Calculations on substitutional vanadium at the Zr site in free-standing monolayer 1T-ZrSe2 with r²SCAN+rVV10 (remark: depends on the cell's size; the carrier is lower when delocalised; such values missed their lab check) yield a trap level E_t − E_v (2+/0) of -0.46 eV, a trap depth E_c − E_t (2+/0) of 1.30 eV and a (+2/0) transition level referenced to vacuum of -6.45 eV.
With optB88-vdW//rev-vdW-DF2, we obtain for the reaction AlCl3* → AlCl2* + Cl* on Ir(111) precovered with 4.8 AlCl per nm² (1.03 nm² cell) (remark: the same calculation in rev-vdW-DF2 missed its lab check on clean surfaces' barriers; an adsorbed state may be short-lived) an intrinsic activation energy of the surface step, from the adsorbed reactant of 0.37 eV.
Calculations on a nearest-neighbor V_Ga–S_P pair in zinc-blende gallium(III) phosphide [F-43m] (charge -1, spin 1/2, about Cs symmetry, nucleus: P with 4 Ga at 2.36 to 2.38 Å, 3.95 Å from the atom with the most spin, mean of 2 alike) with r²SCAN on HSE06 geometries (remark: the isotropic part lacks core polarization) yield an isotropic hfcc a(³¹P) of 21.5 MHz and a ³¹P dipolar HFC A_dip (A∥ = A_iso + 2A_dip) of 9.63 MHz.
With PBEsol on r²SCAN geometries, we obtain for Sn migration by the vacancy mechanism in RhAl [Pm-3m] (on Al's site, paired with a vacancy of Al) (remark: not checked against measurements; activation energies built on it missed their lab check) a 3D migration barrier of 2.26 eV and a peak energy of the highest impurity–vacancy exchange step, measured from the most strongly bound impurity–vacancy pair of 2.26 eV.
Calculations on Ru on Si's site in Si2CN4 [Aea2] with DFT-HSE06 (remark: less sure for a partly filled d or f shell; the carriers may be the host's own; a charge may not be stable; the host's gap may be too narrow) yield a trap level E_t − E_v (1-/2-) of 4.37 eV, a trap depth E_c − E_t (1-/2-) of 1.41 eV, a trap level E_t − E_v (2-/3-) of 5.40 eV and a trap depth E_c − E_t (2-/3-) of 0.38 eV.
With r²SCAN with semicore states, we obtain for an O atom (bonded to 2 In and 1 Ga at 1.87 to 2.12 Å) in amorphous In-Ga-O with In:Ga = 1:1 (defect-free, quenched sample 8) (remark: such values missed their lab check; a learned potential made the glass) a ¹⁷O quadrupolar coupling constant C_Q of 6.29 MHz.
Calculations on Pt_i diffusion in trimolybdenum silicide [Pm-3n] with DFT-r2SCAN yield a Bader charge on Pt in the most stable configuration of -2.15 e, a local magnetic moment on Pt in the most stable configuration of 0 μB, a defect relaxation volume in the ground state of 25.1 Å3, a shortest Pt-Si distance in the lowest-energy state of 2.14 Å and a shortest Pt-Mo distance in the lowest-energy state of 2.50 Å.
Calculations on adsorbed W(CO)6 on hydroxylated bixbyite-type In2O3(111), 3.4 bridging OH/nm² (coverage 0.56 per nm², intact) with rev-vdW-DF2//r²SCAN+rVV10 (remark: not checked against measurements; a bond of the surface opens) yield an adsorption energy E_ads (negative = exothermic) of -0.54 eV.
With HSE06 at r²SCAN's lattice, we obtain for B on Ga's site next to O on As's site in zinc-blende GaAs [F-43m] (charge +1, Cs symmetry, local vibrational mode: the highest of 4, mainly a stretch of O-B) (remark: the structure may be metastable in r2SCAN) an ω_harm (64-site cell, 1 k-point) of 1320 cm⁻¹.
Calculations on an O atom (neighbours Ga at 1.80 Å (which has 4 O), Ga at 1.85 Å (4 O), In at 2.39 Å (6 O)) in amorphous In-Ga-O with In:Ga = 1:2 (defect-free, quenched sample 6) with DFT-r2SCAN (remark: not checked against measurements; a learned potential made the glass) yield an initial-state O 1s core-level binding energy shift relative to the O average in the defect-free film of 0.16 eV.
With DFT-r2SCAN, we obtain for a nearest-neighbor V_Si–P_Si pair in low quartz (silicon dioxide) (in its lowest form at each charge) (remark: depends on the cell's size; not checked against measurements) a trap level E_t − E_v (1+/0) of 1.76 eV, a shift per unit pressure of the (+1/0) defect level measured from the valence band edge, E_T − E_V of 17 meV/GPa and a pressure coefficient of E_C − ε(+1/0) of 76 meV/GPa.
Calculations on a vanadium-for-germanium substitution in argutite (germanium oxide) (in its lowest form at each charge) with DFT-HSE06 (remark: not checked against measurements) yield a trap level E_t − E_v (1+/0) of 0.74 eV, a shift per unit pressure of the (+1/0) defect level measured from the valence band edge, E_T − E_V of -2 meV/GPa and a pressure coefficient of E_C − ε(+1/0) of 54 meV/GPa.
With DFT-HSE06, we obtain for a vanadium-for-aluminum substitution in α-aluminium oxide [R-3c] (charge -1, spin 3/2, about C3 symmetry, nucleus: O with 3 Al at 1.80 to 1.92 Å and 1 V at 2.03 Å, 2.03 Å from the atom with the most spin, mean of 3 alike) an isotropic ¹⁷O hyperfine constant A_iso of 1.90 MHz, an anisotropic part b of the ¹⁷O hyperfine interaction (A∥ = a_iso + 2b) of 0.84 MHz, a ¹⁷O quadrupole coupling constant of 2.15 MHz, a η of 0.75, a Voronoi atomic spin population ρ of 0.055 electrons and a net s-electron spin within the atom's projector augmented-wave sphere of -0.001 electrons.
With HSE06 on r²SCAN geometries, we obtain for an O atom (bonded to 3 Ga and 1 Zn; 3.92 Å from the defect) at an O vacancy holding one H (charge -1; as H on metal; the missing O was bonded to 3 Ga and 1 Zn; nearest metals Ga at 1.5 Å, Ga at 1.8 Å, Zn at 2.2 Å, Ga at 2.4 Å and Zn at 3.4 Å) in amorphous oxide with a metal composition of In:Ga:Zn = 1:4:1 (remark: such values missed their lab check; a learned potential made the glass; it may ionize in a larger cell; metals trap two of the electrons, and in HSE06 such forms are almost never as stable as charge +1) a ¹⁷O quadrupolar coupling constant C_Q of -3.53 MHz.
With RPBE on rescaled rev-vdW-DF2 geometries, we obtain for interstitial B in the subsurface region of the Si-terminated MnP-type RhSi(011) surface (axes b < a < c, 1.3 B atoms/nm², most stable site 2.15 to 4.3 Å deep) (remark: the same calculation in rev-vdW-DF2 missed its lab check on pure metals) an absorption energy of B relative to BH3(g) − 3/2 H2(g) (negative = exothermic) of 0.36 eV and an energy relative to the adsorbed state B* of 0.16 eV.
Calculations on HCl adsorbed on Si-terminated NiSi2(111) precovered with 9.5 Cl per nm² (1.15 nm² cell) with RPBE//rev-vdW-DF2 (remark: the same calculation in rev-vdW-DF2 missed its lab check on clean surfaces; the surface itself rearranges) yield an E_ads (negative if bound) of 0.03 eV and a ΔΔE_ads vs. clean surface (positive = weaker binding) of 0.02 eV.
Calculations on the zirconium–vacancy pair moving on the titanium sublattice in CNTi2 [I41/amd] (an ordered alloy) with RPBE on r²SCAN geometries (remark: the same calculation in r2SCAN missed its lab check) yield an activation energy of diffusion at a fixed vacancy concentration of 4.22 eV.
With DFT-HSE06, we obtain for La-on-Hf substitutional defect near the amorphous HfO2/amorphous InGaZn4O7 heterointerface (0.8 Å into the amorphous HfO2 from interface 1, at a site bonded to 5 O) (remark: one site in one model; involves a charge at which the stack's own anions bond to each other; this method missed its lab check) a defect level (+1/-1) above E_V of a-InGaZn4O7 of 1.77 eV, a conduction band minimum of amorphous InGaZn4O7 minus the (+1/-1) charge transition level of 0.71 eV, a defect level (+1/-1) above E_V of a-HfO2 of 1.49 eV and a conduction band minimum of amorphous HfO2 minus the (+1/-1) charge transition level of 4.06 eV.
With ωB97M-V/C-PCM//B3LYP-D4, we obtain for the aqueous In(NH2)2(NH3)-NHIn(NH2)2(NH3) + OH⁻ reaction (In–N cleavage, InN cluster model) (3 further explicit waters, etchant at 1 mol/L, hydrolysis) (remark: this method missed its lab check; includes the metal's uptake of water; the metal may hold too few waters; forms with a further bridge, which can be much lower, were left out) a Gibbs energy change ΔG for forming the prereaction complex from the separated reactants at 25 °C of -82.9 kJ/mol, a ΔG(separated reactants → TS) at 25 °C for In–N rupture of -41.6 kJ/mol and a free energy of the product complex with respect to the isolated reactants at 25 °C of -79.2 kJ/mol.
Calculations on Al on Y's site next to Zr on Y's site in cubic Y2O3 [Ia-3] (in its lowest form at each charge) with DFT-HSE06 (remark: the supercell may bias an open shell's anisotropy; its two charges lie on unlike sites or axes; not checked against measurements) yield a Fermi level above E_V at which the stable charge state changes between +2 and +1, for a hydrostatic volume change of -1.5% of 0.719 eV, a Fermi level above E_V at which the stable charge state changes between +2 and +1, for a hydrostatic volume change of +1.5% of 0.653 eV, a thermodynamic transition level +2/+1 above the valence band edge for -2% biaxial strain on (001), in the most stable defect orientation of 0.751 eV, a thermodynamic transition level +2/+1 above the valence band edge for +2% biaxial strain on (001), in the most stable defect orientation of 0.610 eV, a thermodynamic transition level (+2/+1) relative to the valence band maximum, uniaxial stress along [110] giving -1% strain, energetically preferred orientation of 0.652 eV and a thermodynamic transition level (+2/+1) relative to the valence band maximum, uniaxial stress along [110] giving +1% strain, energetically preferred orientation of 0.616 eV.
With DFT-HSE06, we obtain for N_O in hexagonal lanthanum(III) oxide (net spin 0 μB at charge +5 and 1 μB at charge +4) (remark: an unsure charge correction; such values missed their lab check) a relaxation energy in charge state +5, from the equilibrium geometry of charge state +4 of 1.41 eV, a HR factor, q = +5, starting at the q = +4 geometry of 46, a ħΩ (charge +5, +5/+4 configuration coordinate) of 27 meV, a relaxation energy in charge state +4, from the equilibrium geometry of charge state +5 of 1.50 eV, a HR factor, q = +4, starting at the q = +5 geometry of 49 and a ħΩ (charge +4, +5/+4 configuration coordinate) of 27 meV.
With DFT-HSE06, we obtain for Cd on C's site in C [Fd-3m] (charge 0, spin 1, about C3v symmetry, nucleus: C with 4 C at 1.52 to 1.55 Å, 2.29 Å from the atom with the most spin, mean of 6 alike) an A_iso(¹³C) of 15.5 MHz, a dipolar ¹³C hyperfine coupling constant T (A∥ = a_iso + 2T) of 2.35 MHz, a Voronoi atomic spin population ρ of 0.035 electrons, a net s-electron spin within the atom's projector augmented-wave sphere of 0.005 electrons and a spin-up minus spin-down p occupation in the atom's PAW sphere of 0.022 electrons.
With HSE06 on r²SCAN geometries, we obtain for an O atom (bonded to 2 In, 1 Ga and 1 Zn; 3.10 Å from the defect) at an O vacancy (charge 0; the missing O was bonded to 1 In, 1 Ga and 1 Zn; nearest metals Ga at 1.7 Å, Zn at 1.7 Å, In at 2.2 Å, In at 3.0 Å and Zn at 3.3 Å) in amorphous oxide with a metal composition of In:Ga:Zn = 2:1:3 (remark: such values missed their lab check; a learned potential made the glass) a ¹⁷O quadrupolar coupling constant C_Q of -1.49 MHz.
Calculations on a C dangling bond (three Si back bonds) near the interface of SiO2 with the polar faces of 4H-SiC (0.8 Å into the 4H-SiC from interface 2, the C face, (000-1), of 4H-SiC against SiO2, total charge 0, reaction: C• + H2S → C-SH + H) with r²SCAN+rVV10 (remark: one path at one site in one model; the bonds that change differ from those named; not checked against measurements) yield an activation energy of the forward reaction of 2.27 eV.